Computed values

Compound  System  Theory  Remark  Result
HfO₂ on Si(001) with an interfacial SiO₂ layer  Si atom (bonded to 1 O at 1.70 Å and 2 Si at 2.42 to 2.43 Å; 0.0 Å from the defect's centre; 0.1 Å into the Si from the Si/SiO2 interface at the channel's lower face) at a Si dangling bond (backed by two Si and one O) (charge -1; 0.1 Å into the Si from the Si/SiO2 interface at the channel's lower face) in a stack  PBEsol ΔSCF on HSE06 geometries  atoms' shifts narrowly missed their lab check; one small model of the interface; the frozen core made Si's shifts 12% too large in test molecules  Si 2p binding energy shift with respect to the average in the interior of defect-free silicon -0.42 eV; initial-state contribution to the Si 2p core-level shift relative to the mean line position inside the defect-free Si -0.71 eV; Si 2p BE shift due to core-hole screening, relative to the mean line inside the Si in the absence of the defect 0.29 eV
antipolar orthorhombic (Pbca) Hf₀.₅Zr₀.₅O₂ doped with 6.25 cat.% Ga, charge-compensated by oxygen vacancies on 1.56% of the O sites  epitaxially strained to the (001) plane of the polar phase at +1% biaxial strain, in its own lowest-energy orientation, single Hf₁₅Zr₁₅Ga₂O₆₃ SQS  HSE06 on r²SCAN+rVV10 geometries  not checked against measurements  ΔE relative to the polar Pca2_1 film 6.5 meV per formula unit
α-aluminum(III) oxide  Br on the O site (Br_O), net magnetization 1 μB (q = 0), 0 μB (q = -1)  HISS  one charge is never the lowest (negative U)  generalized coordinate change ΔQ, charge states 0/-1 2.16 amu^½ Å; maximum ionic displacement between the 0 and -1 charge states 0.24 Å
the gas-phase dissociative electron attachment e⁻ + POBr2 → POBr⁻ + Br  -  r²SCAN-D4//ωB97X-D3(BJ)  not checked against measurements  thermochemical threshold Eth(0 K) -0.21 eV
adsorption system AlH₃(N(CH₃)₃) on cobalt (0001)  -  detailed balance with unit sticking on r²SCAN+rVV10//rev-vdW-DF2  the same calculation in rev-vdW-DF2 missed its lab check on binding energies  log10 k_des(200 °C) in s⁻¹ -14.7; log10 k_des(300 °C) in s⁻¹ -9.1; log10 k_des(400 °C) in s⁻¹ -5.3
dissociation of gaseous TaO(NH₂)₂ into TaO(NH₂) and NH₂  -  r²SCAN-D4//ωB97X-D3(BJ)  not checked against measurements  dissociation energy at 0 K 4.64 eV
Hf in place of one Co atom 4.1 Å below the Al/Co-terminated CoAl(110) surface  -  RPBE on rescaled rev-vdW-DF2 geometries  the same calculation in rev-vdW-DF2 missed its lab check on pure metals  Hf-for-Co substitutional energy E_subst (reference states: pure solid Hf, pure ferromagnetic solid Co) 2.44 eV
hydroxylated monoclinic ZrO₂(-111) facet bearing 4.5 bridging OH groups per square nanometer  reaction O-H* + HfCl4 → O-HfCl3* + HCl at a full inhibitor layer of butylphosphonic acid (bound by BuPO3H2 + OH* → PC4H10O3* + H2O; 4.5 per nm²), less one molecule per cell,, surface cell area 1.33 nm², p = 10 Pa  transition-state theory on HSE06-D3(BJ)//r²SCAN+rVV10  not checked against measurements; from a constrained structure, not a true saddle; other bonds change too; the reference layer relaxed to a lower form; the separated products may be too high; the true top may be higher; with estimated vibrations  log10 of the net rate per site in s⁻¹ at 150 °C, ignoring competing reactions -1.6; log10 of the net rate per site in s⁻¹ at 250 °C, ignoring competing reactions -1.4; log10 of the net rate per site in s⁻¹ at 350 °C, ignoring competing reactions -1.2